{"compound": "CoAg3Ti4", "space_group": "C222", "method": "PBEsol", "formation energy [eV per atom]": 0.1}
{"compound": "Co1 Ga2 Mn1", "space_group": "#123", "method": "BEEF-vdW", "density of states within about 0.4 eV of the Fermi level [states/eV per atom]": 0.524, "spin polarisation near the Fermi level [%]": -17.72, "largest spin moment on one atom [μB]": 2.424}
{"compound": "K4Ag2SbBi", "space_group": "Amm2", "method": "PBEsol", "mean electronic relative permittivity": 8.114, "long-wavelength refractive index (mean over directions)": 2.848}
{"compound": "Ba3Se2Po", "space_group": "P-3m1", "system": "neutral Ba vacancy (next to 6 Se), 24-atom cell", "method": "r2SCAN", "mean outward shift of the defect site's first shell of neighbours [Å]": 0.155, "largest shift of a host atom [Å]": 0.210}
{"compound": "La3 Y2", "system": "(10-11)-oriented film, approx. thickness: 9 Å, orientation: {733} (parent cubic basis), substitution: Lu for outermost Y", "method": "PBEsol", "work function [eV]": 3.1}
{"compound": "Ni2 Si4 Zr3", "space_group": "#12", "system": "(010) surface plane, 7.8 Å thick", "method": "HSE12s", "density of states within about 0.2 eV of the Fermi level [states/eV per atom]": 0.325}
{"compound": "Ga2 Mg1 Zr1", "space_group": "#123", "system": "neutral zirconium-on-magnesium antisite defect, 32-atom host supercell, chemical potentials taken from the elemental phases", "method": "HSE06", "remark": "doubtful: it includes the strain energy of another functional's geometry", "formation energy [eV]": 0.2}
{"compound": "Nd1 Te1", "system": "(001)-oriented film, thickness ≈ 10 Å", "method": "PBEsol+SOC", "largest spin moment on one atom [μB]": 3.265, "largest orbital moment on one atom, in size [μB]": 2.868}
{"compound": "K1 Mn1 Sb1", "space_group": "#129", "system": "(100) surface plane, 6.8 Å thick", "method": "MACE-MPA-0 (machine-learned potential)", "remark": "not the ground state", "surface energy [J/m²]": 0.4}
{"compound": "Fe4 Mo1", "space_group": "#87", "system": "(100) surface plane, 9.6 Å thick", "method": "PBEsol", "surface energy [J/m²]": 3.1}
{"compound": "Cd1 S4 Se1 Zn4", "space_group": "#119", "method": "Stillinger-Weber (force field)", "lowest optical phonon at the zone centre (negative if imaginary) [cm⁻¹]": 55.20}
{"compound": "Ca1 Ge2 Pd1 Ru1", "space_group": "#119", "system": "substitutional platinum on the palladium site, on 1 of 5 sublattice sites", "method": "BLYP", "remark": "doubtful: it includes the strain energy of another functional's geometry", "substitution energy [eV]": -0.3}